ordered K0.5Li1.5S (P-3m1); r²SCAN+rVV10; density 1.92 g/cm³; energy above competing phases 46 meV/atom; cohesive energy 3.42 eV/atom
RbNiFeCl6 (P312); r2SCAN; density 2.76 g/cm³; energy above competing phases 47 meV/atom; cohesive energy 3.34 eV/atom
RbYbI3 (Pnma); r²SCAN+rVV10; shear modulus 9 GPa; Young's modulus 23 GPa
AlVO4 (P-1), temperature: 800; PET-MAD corrected by r²SCAN, by classical dynamics at 300 K; linear thermal expansion at 300 K in dynamics under a potential corrected by DFT 6.2 10⁻⁶/K
Na2HgO2 (I4/mmm); r2SCAN; formation energy -1.21 eV per atom
PrNi4Ge (Cmmm); PBE (remark: 4f moments left out); net magnetic moment 0.00 μB per atom
RhSBr5 (P-1); r²SCAN+rVV10; formation energy -0.33 eV per atom
CsK3Se2 (P-3m1); r2SCAN; volume 41.1 Å³ per atom